DFT results

Compound & Symmetry & experiment & Method & Result \\
\hline
Cu2ZrS4 & P-3m1 & - & linear response in PBEsol & electron-phonon coupling λ 0.41 \\
CaLa2SbPo2 & P-3m1 & - & r2SCAN+rVV10 & density 6.77 g/cm³; energy above competing phases 5 meV/atom; cohesive energy 4.64 eV/atom; states at Fermi level 0.31 per eV per atom \\
Be$_{2}$CaN$_{2}$ & I4/mcm & - & DFT (r2SCAN) & formation energy -1.27 eV per atom \\
paraelectric LiNbO3 & R-3c & - & a calculation of effective masses (r2SCAN on HSE06's structure, without spin-orbit coupling) & hole mass in the lightest direction 2.77 mₑ; hole mass in the heaviest direction 2.80 mₑ; holes' distance to the next band at their edge 0.25 eV; electrons' least distance to the next band, among the states near their edge 0.00 eV; holes' least distance to the next band, among the states near their edge 0.00 eV \\
PdTe3Se2 & P-3m1 & - & r2SCAN+rVV10 & volume 25.0 Å³ per atom \\
ZrNI (zirconium nitride iodide) & C2/c & - & derived from perturbation theory for the dielectric response (r2SCAN) & largest principal Born charge of Zr 6.67 e; largest principal refractive index 2.60 \\
Nb$_{5}$Se$_{4}$ & I4/m & - & r2SCAN+rVV10 & formation energy -0.82 eV per atom \\
CsAsS2 & C2/m & - & hybrid DFT (HSE06) & volume 34.6 Å³ per atom \\
InPSSn & P3m1 & - & r2SCAN+rVV10, averaged at 300 K & mean hole mass 0.37 mₑ \\
Ba$_{2}$Bi$_{3}$Na & I4mm & - & r2SCAN+rVV10 & volume 35.8 Å³ per atom \\
LiSbSr & P6$_{3}$/mmc & - & hybrid DFT (HSE06) & formation energy -1.08 eV per atom \\
Cl$_{3}$HK$_{6}$ & R3m & - & DFT (r2SCAN) & least plasma energy over polarisations 0.00 eV; share of sunlight that a flat surface absorbs 59 %; plasmonic quality −ε1/ε2 at 633 nm 2.33; reflectance at 633 nm 35 %; contrast of the reflectance between polarisations at 633 nm 95 points \\
BrCl$_{4}$InTl$_{4}$ & R$\bar{3}$m & - & r2SCAN, of the electrons alone & birefringence 0.006; refractive index 2.344 \\
Au$_{2}$HgI$_{4}$ & C222 & - & r2SCAN+rVV10 & volume 35.7 Å³ per atom \\
P$_{3}$Re & Pnma & P3Re (phase not stated): density = 7.3 g/cm³ (pycnometer) & DFT (r2SCAN) & density 7.47 g/cm³; energy above competing phases 13 meV/atom; cohesive energy 4.84 eV/atom \\
α-LiAlO2 & R-3m & - & r2SCANh & net magnetic moment 0.00 μB per atom \\